compound, system, theory, remark, H − H(separated reactants) at 298 K [kJ/mol]
pre-reaction complex of the gas-phase reaction WF6 + Si(OSiH3)3 → WF5 + SiF(OSiH3)3, "doublet; second reactant: a molecular model of an E′ centre, which is a threefold Si with an unpaired electron; surface modeled: silica", r2SCAN-D4//ωB97X-D3(BJ), not checked against measurements; strong spin-orbit coupling is left out, -14.1
"gas-phase ligand-exchange intermediate (reactants TaF5 + Al(CH3)3, products Ta(CH3)F4 + Al(CH3)2F)", "spin multiplicity 1, containing both the breaking and the forming bonds", PBE0-D3(BJ)//ωB97X-D3(BJ), not checked against measurements, -106.5
reactant complex of the gas-phase reaction Zr(N(CH3)2)4 + HOSiH2OSiH2OH → Zr(OSiH2OSiH2OH)(N(CH3)2)3 + HN(CH3)2, singlet; second reactant: a molecular model of a pair of neighbouring silanols; surface modeled: silica, ωB97M-V//ωB97X-D3(BJ), not checked against measurements, -87.8
reactant complex of the gas-phase ligand exchange SiH3N(CH3)2 + Zn(C2H5)2 → SiH3CH2CH3 + Zn(N(CH3)2)(C2H5), in the singlet electronic state, PBE0-D3(BJ)//ωB97X-D3(BJ), not checked against measurements, -27.8
"gas-phase ligand-exchange intermediate (reactants HfI4 + BH3, products HfHI3 + BH2I)", "spin multiplicity 1, containing both the breaking and the forming bonds", r2SCAN-D4//ωB97X-D3(BJ), not checked against measurements, -88.6
the reactant complex of the gas-phase silylation ScCl3 + SiH4 → Sc(SiH3)Cl2 + HCl, singlet, PBE0-D3(BJ)//ωB97X-D3(BJ), not checked against measurements, -40.8
pre-reaction adduct in the vapor-phase ligand substitution GaF3 + SiH3N(CH3)2 → Ga(N(CH3)2)F2 + SiH3F, in the singlet electronic state, PBE0-D3(BJ)//ωB97X-D3(BJ), not checked against measurements, -152.8
"gas-phase ligand-exchange intermediate (reactants MoCl5 + BH3, products MoHCl4 + BH2Cl)", "doublet, with both the old and the new bonds", PBE0-D3(BJ)//ωB97X-D3(BJ), not checked against measurements, -96.9
an intermediate of the gas-phase ligand exchange AlH(CH3)2 + Al(C2H5)3 → AlH(C2H5)(CH3) + Al(C2H5)2(CH3), "singlet, with both the old and the new bonds", r2SCAN-D4//ωB97X-D3(BJ), not checked against measurements, -100.4
the reactant complex of the gas-phase ligand exchange InF3 + Si2H6 → InHF2 + SiH3SiH2F, singlet, PW6B95-D3(BJ)//ωB97X-D3(BJ), not checked against measurements, -40.9
the product complex of the gas-phase protolysis Ir(acac)(CO)2 + HCl → IrCl(CO)2 + Hacac, "singlet; Hacac: acetylacetone (enol), acac: acetylacetonate", PBE0-D3(BJ)//ωB97X-D3(BJ), not checked against measurements, -46.2
"gas-phase ligand-exchange intermediate (reactants Ni(CH2CHCH2)2 + AlH3, products NiH(CH2CHCH2) + AlH2(CH2CHCH2))", "spin multiplicity 1, containing both the breaking and the forming bonds", ωB97M-V//ωB97X-D3(BJ), not checked against measurements, -99.1
the reactant complex of the gas-phase insertion Ni(tmeda)Cl2 + SiH2 → Ni(SiH2Cl)(tmeda)Cl, triplet; tmeda: tetramethylethylenediamine, PBE0-D3(BJ)//ωB97X-D3(BJ), not checked against measurements, -128.6
product complex for the gas-phase protonolysis reaction Co(CH2CHCH2)(CO)3 + CH3OH → Co(CH3O)(CO)3 + CH3CHCH2, in the singlet electronic state, r2SCAN-D4//ωB97X-D3(BJ), not checked against measurements, 20.5
pre-reactive complex for the protonolysis reaction Al(CH3)2Cl + CH3OH → Al(CH3O)(CH3)2 + HCl in the gas phase, in the singlet electronic state, PW6B95-D3(BJ)//ωB97X-D3(BJ), not checked against measurements, -92.0
the product complex of the gas-phase protolysis InF3 + HCl → InClF2 + HF, singlet, r2SCAN-D4//ωB97X-D3(BJ), not checked against measurements, -122.1
gas-phase complex formed between CH3C(O)OH and cyclic OSiH2OSiH2 before they react to yield CH3C(O)OSiH2OSiH2OH, singlet; second reactant: a molecular model of a siloxane ring of two Si; surface modeled: silica, r2SCAN-D4//ωB97X-D3(BJ), not checked against measurements, -60.1
the product complex of the gas-phase protolysis Rh(CH2CHCH2)(CO)2 + CH3OH → Rh(CH3O)(CO)2 + CH3CHCH2, singlet, PBE0-D3(BJ)//ωB97X-D3(BJ), not checked against measurements, 6.9
association complex formed by CuCl and AlH(CH3)2 in the gas phase before they exchange ligands to yield CuH and Al(CH3)2Cl, in the singlet electronic state, PBE0-D3(BJ)//ωB97X-D3(BJ), not checked against measurements, -153.1
product complex of the gas-phase protolysis Ir(EtCp)(chd) + N2H4 → Ir(NH2NH)(chd) + EtCpH, "singlet; EtCpH: 1-ethylcyclopentadiene, chd: 1,3-cyclohexadiene", PBE0-D3(BJ)//ωB97X-D3(BJ), not checked against measurements, 75.7
"gas-phase ligand-exchange intermediate (reactants NbI5 + AlH(CH3)2, products NbHI4 + Al(CH3)2I)", "spin multiplicity 1, containing both the breaking and the forming bonds", PW6B95-D3(BJ)//ωB97X-D3(BJ), not checked against measurements, -148.1
an intermediate of the gas-phase ligand exchange Al(CH3CH(CH3)O)(CH3)2 + AlCl3 → Al(CH3CH(CH3)O)(CH3)Cl + Al(CH3)Cl2, "singlet, with both the old and the new bonds", PBE0-D3(BJ)//ωB97X-D3(BJ), not checked against measurements, -124.0
association complex formed by Ni(CH2CHCH2)2 and Zn(C2H5)2 in the gas phase before they exchange ligands to yield Ni(CH2CHCH2)(C2H5) and Zn(CH2CHCH2)(C2H5), in the singlet electronic state, r2SCAN-D4//ωB97X-D3(BJ), not checked against measurements, -21.0
intermediate of the gas-phase ligand exchange MoO2Br2 + Al(N(CH3)2)3 → MoO2(N(CH3)2)Br + Al(N(CH3)2)2Br, "spin multiplicity 1, containing both the breaking and the forming bonds", r2SCAN-D4//ωB97X-D3(BJ), not checked against measurements, -120.4